Calculated properties

We ran r²SCAN on Y₄As₃S [I4/mmm] and found that its mass per unit volume is 5.34 g/cm³, its energy relative to competing phases is 0 meV/atom, its cohesive energy is 5.48 eV/atom and its density of states at the Fermi level is 0.21 per eV per atom.
When a neutral germanium monovacancy in HfGeSe₃ [Pnma] is calculated with r2SCAN+rVV10, the net magnetic moment of the vacancy supercell relative to the pristine supercell is 0.00 μ_B.
When Cu3Be [P4/mmm] is calculated with r²SCAN, the mean atomic volume is 10.5 Å³/atom.
We ran r²SCAN on Hg₂GeO₄ [Pnma] and found that its total magnetic moment per atom is 0.00 μB per atom.
We ran r²SCAN on Ni5Ge [Cmme] and found that its E_form of the lowest-energy stoichiometric antisite pair is 0.18 eV.
When S2O5F2 [P-421c] is calculated with r2SCAN+rVV10, the bulk modulus B is 13 GPa.
We ran r²SCAN on the CrB-type VB (111) surface and found that its WF is 4.65 eV.
When eta-AuSn₄ [Ccce] is calculated with r²SCAN, the total magnetic moment per atom is 0.00 μB per atom.
We ran PBEsol on the V₂InN (10-13) surface [P6₃/mmc] and found that its γ_surf is 1.73 J m-2.
We ran r²SCAN on SrCa₂Zn [P4mm] and found that its modulus of elasticity in shear is 14 GPa and its elastic modulus is 34 GPa.
When Sr₂CaAlO₄F [Ima2] is calculated with DD-r2SCANH with spin-orbit coupling, the minimum direct energy gap less the fundamental gap with the dielectric-dependent hybrid DD-r²SCANH is 0.42 eV.
When the (11-20) surface of Ba3ScSb3 [R3c] is calculated with r²SCAN (remark: on (11−20), with the saddle 0.64 eV below the gas), the H₂O dissociation barrier starting from the gas-phase molecule at the r2SCAN level is 0.00 eV.